Computed values

trigonal Al2SrSi2 in P-3m1, No. 164, +3% equibiaxial strain in (0001), other strain components zero; GGA-PBE; average DOS within approximately ±0.2 eV of the Fermi level: 0.158 states/eV per atom; ΔE vs. the undeformed cell: 18.77 meV/atom; mean in-plane stress σ∥ (positive = tensile): 4.083 GPa
monoclinic PdPtSi in Pm, No. 6, under biaxial strain of +2.25% in the (001) plane; GGA-PBEsol; lattice parameter a: 6.531 angstrom; b: 3.599 angstrom; c-axis lattice parameter: 6.373 angstrom; mass density: 12.76 g/cm3; mean nearest-neighbour distance: 2.424 angstrom; shortest Pt–X distance (X in the first shell): 2.358 angstrom